Computed values

Crystal & Symmetry & Functional & Result \\
\hline
ReB & Cmcm, No. 63 & r²SCAN & volume 10.0 Å³/atom \\
Bi2Hf5S13 & C2/m & HSE06 & calculated band gap 1.72 eV \\
Sr3CoO5 & P63, No. 173 & r2SCAN+U & formation energy -2.42 eV/atom \\
Li2MnN2 & I41/amd, No. 141 & r²SCAN & density 4.11 g/cm³; energy above competing phases 275 meV/atom; cohesive energy 3.55 eV/atom; states at Fermi level 0.03 per eV per atom \\
NaMgN & P4/nmm, No. 129 & HSE06 & calculated band gap 1.87 eV \\
Rb2Te2 & P2/m & HSE06 & calculated least direct gap 1.32 eV \\
LaB2O4Cl & C2, No. 5 & PBEsol & density 4.06 g/cm³ \\
ε-Ag2V4O11 & C2/m & r2SCAN+rVV10 & shear modulus 37 GPa; Young's modulus 99 GPa \\
CrIrO4 & Cmmm, No. 65 & r2SCAN+U & volume 10.2 Å³/atom \\
Ni4Ga5 & R-3m, No. 166 & PBE & net magnetic moment 0.00 μB/atom \\
titanium(II) fluoride & Fm-3m, No. 225 & PBEsol & electronic permittivity 4.11; lowest optical vibration at Γ 311 cm⁻¹; highest vibration at Γ, with the longitudinal shift 425 cm⁻¹ \\
rutile vanadium(IV) oxide & - & r2SCAN+U fit to orders, Monte Carlo & Curie temperature by the fit to orders 73 K \\